DFT results

Within DD-PBE0 on HSE06 geometries, N on Si's site next to Sn on Si's site in diamond cubic Si [Fd-3m] (charge 0, spin 1/2, about C3v symmetry, nucleus: Si with 3 Si at 2.33 to 2.34 Å and 1 Sn at 2.54 Å, 2.54 Å from the atom with the most spin, mean of 3 alike) (remark: the isotropic part lacks core polarization) is found to have an isotropic HFCC of ²⁹Si of -2.02 MHz and a silicon-29 dipolar hyperfine coupling constant (A∥ − A_iso)/2 of -2.99 MHz.